Computed values

| Formula | Symmetry | Case | Theory | Remark | Scandium-45 quadrupole coupling constant (QCC) [MHz] |
|---|---|---|---|---|---|
| AlN | - | missing N atom next to a Sc substitutional on Al, charge -2, spin 1/2, about C1 symmetry, nucleus: Sc with 3 N at 2.13 to 2.18 Å, part of the defect and with the most spin | PBEsol on HSE06 geometries | not checked against measurements; the sign means little, as η is near 1 | -9.16 |
| wurtzite GaN | P63mc | Fe on Ga's site next to Sc on Ga's site, charge 0, spin 5/2, about C1 symmetry, nucleus: Sc with 4 N at 2.05 to 2.07 Å, part of the defect, 3.21 Å from the atom with the most spin | PBEsol on HSE06 geometries | not checked against measurements | -5.45 |